Calculated properties

At the rev-vdW-DF2 level, the elementary step *AlH₂(Me-amd) → *AlH₂ + *Me-amd on the Al/Rh termination of RhAl(110) (Me-amd: N,N'-dimethylacetamidinate) (remark: this method puts whole depositions too far uphill) shows a reaction energy (each species adsorbed separately) of 0.98 eV.
At the HISS level, a Si dangling bond (three O back bonds) near the SiO₂/Si(001) interface (model 3) (3.6 Å into the amorphous SiO2 from interface 2, total charge 0, reaction: Si• + HCl → Si-Cl + H) (remark: one path at one site in one model; the released atom ends up bonded, not free; not checked against measurements) shows an energy of the initial state relative to the neutral dangling bond alone and HCl in the gas of -0.04 eV, an energy of the transition state relative to the neutral dangling bond alone and HCl in the gas of 0.39 eV and a reaction energy from separated reactants to separated products of -0.46 eV.
According to ωB97M-V//ωB97X-D3(BJ), the gas-phase dissociative ionization e⁻ + ZrCpBr2 → ZrBr2⁺ + Cp + 2 e⁻ (remark: not checked against measurements) has a thermochemical threshold energy at 0 K of 11.96 eV.
According to HSE06-D3//r²SCAN+rVV10, MeNH2 adsorbed on bare monoclinic ZrO2(-111) (non-dissociative adsorption, θ = 0.75 nm⁻²) has an adsorption energy (negative if bound) of -1.51 eV.